hydroxylated α-cristobalite SiO2(101) (single silanols, 4.9 OH/nm²), band of the antisymmetric C-H stretch of CH3 bonded to O (6 modes per cell) at the reacting site after the step O-H* + Si(nPr)(OMe)3 → O-Si(OMe)3* + C3H8, simulation cell of 1.6 nm² by r²SCAN+rVV10 (remark: not checked against measurements; the product may have lower forms) → infrared intensity (per cell, field normal to the surface) 31 km/mol
silicon (001) (clean, 2x1 reconstruction), band of the umbrella of SiH3 bonded to Si (mixed with the wag of SiH2 bonded to C and Si; one mode per cell) at the reacting site after the step Si2H6(g) → Si2H5* + H* (at the two atoms of one dimer (bare Si and bare C)), simulation cell of 2.4 nm² by r²SCAN+rVV10 (remark: not checked against measurements; the product may have lower forms) → infrared intensity (per cell, field normal to the surface) 0.2 km/mol
β-Si3N4(0001) (NH2: 6.0 nm⁻², NH: 6.0 nm⁻²), band of the scissor of NH2 bonded to two Si (one mode per cell) at the reacting site before the step N-MoF5* + NH3 → N-MoF4(NH2)* + HF (earlier: MoF6 binds at N-H and loses F as HF; one surface proton had also moved), simulation cell of 1.5 nm² by GGA-PBEsol (remark: not checked against measurements; rough, from few k-points) → infrared intensity (per cell, summed over both in-plane directions) 98 km/mol